crystal & symmetry & system & method & remark & EA [eV] & experiment \\
\hline
Si-I & - & (001) surface, H-capped slab of thickness 8.2 Å & GGA-PBEsol & - & 3.8 & - \\
Ba5P4 & Pnma, orthorhombic & (100) surface, film thickness 8.3 Å & GGA-PBEsol & - & 1.6 & - \\
GaInSeTe & R3m, rhombohedral & two-dimensional crystal, thickness of 2 layers & HSE06@PBE & doubtful & 4.7 & - \\
Al2Si2O7 & C2/c, monoclinic & (001) surface, film thickness 8.8 Å & PBE0@PBE & - & 1.2 & - \\
GaIn3Se4 & Cm, monoclinic & two-dimensional crystal, 1 monolayer & DFT-LDA & doubtful & 4.6 & - \\
CdNiCl4 & C2/m & sheet, 1 layer & DFT-LDA & - & 5.6 & - \\
AlP & - & film, in (110) orientation,, thickness: approx. 12 Å & GGA-PBE & - & 4.5 & - \\
HfO2 & P42/nmc & (100) surface, 7.2 Å film & rev-vdW-DF2 & - & 2.5 & HfO2 (phase not stated): electron affinity = 2.5 eV \\
HgCdTe2 & R3m, rhombohedral & (11-20) surface, film thickness 4.6 Å & LAK & - & 3.4 & - \\
As4SO2Se3 & - & two-dimensional crystal & HSE06@PBE & doubtful & 4.3 & - \\
ZrSnS2Se2 & - & two-dimensional crystal & r²SCAN & - & 6.2 & - \\
YScInN3 & I4mm & (110) surface, 4.7 Å film & GGA-PBE & - & 2.9 & - \\
SnSi2 & C2/m, monoclinic & (100) surface, H-capped slab of thickness 18.5 Å & SCAN & - & 3.9 & - \\
SnSi2Ge3 & I-4m2, tetragonal & (100) surface, H-capped slab of thickness 8.2 Å & HSE06@PBE & - & 3.2 & - \\
WCs2Cl6 & - & film, in (110) orientation,, thickness ≈ 7 Å, I substituted for the outermost Cl & HSE & - & 4.5 & - \\
GeSb2Te4 & R3m & sheet, 1 layer & rev-vdW-DF2 & doubtful & 4.9 & - \\
Nb2O5 & P21/m & sheet, 1 layer & PBE+D3(BJ) & - & 6.4 & Nb2O5 (phase not stated): electron affinity = 4.25 eV (from conduction band minimum versus vacuum) \\
Rb2NiF6 & Fm-3m & (110) surface, 5.9 Å film & GGA-PBE & - & 5.9 & - \\
Janus SnSSe & P3m1, trigonal & two-dimensional crystal, thickness of 5 layers & revPBE+D3(BJ) & doubtful & 4.9 & - \\
B2CSe & R3m, rhombohedral & two-dimensional crystal, 1 monolayer & HSE06@PBE & doubtful & 2.7 & - \\
ScCu2InO4 & C2/m & (010) surface, 8.1 Å film & PBEsol+U & - & 3.6 & - \\
Bi2ZnTe4 & R-3m, rhombohedral & two-dimensional crystal, 1 monolayer & PW91 & - & 4.5 & - \\
CrOCl & Pmmn, orthorhombic & two-dimensional crystal, 1 monolayer & HSE & - & 4.2 & - \\
Hg2SeTe & P3m1 & (11-20) surface, 4.5 Å film & GGA-PBEsol & - & 3.8 & - \\
CsI & - & film, in (001) orientation,, thickness ≈ 12 Å, K substituted for the outermost Cs & rSCAN & - & 1.9 & - \\
rocksalt ZnO & - & (001) surface, film thickness 10.7 Å & GGA-PBEsol & - & 4.4 & ZnO (wurtzite, P63mc): electron affinity = 4.35 eV \\
Al2NP & P3m1, trigonal & (11-20) surface, film thickness 8.7 Å & r2SCAN+D4 & - & 3.7 & - \\
Mg3P2 & P-3m1, trigonal & (11-20) surface, film thickness 8.3 Å & r²SCAN & - & 3.1 & - \\
AlGaIn2P4 & Cm, monoclinic & (010) surface, film thickness 6.0 Å & GGA-PBEsol & - & 4.9 & - \\
Cs2O & R-3m & (11-20) surface, 8.5 Å film & r²SCAN & - & 1.1 & Cs2O (R-3m): electron affinity = 0.6 eV (approximate) \\
Pt2Pd2Br7Cl & - & two-dimensional crystal & DFT-LDA & doubtful & 5.0 & - \\
Al2MgH8 & P-3m1, trigonal & two-dimensional crystal, thickness of 2 layers & PBE+D3(BJ) & - & 3.2 & - \\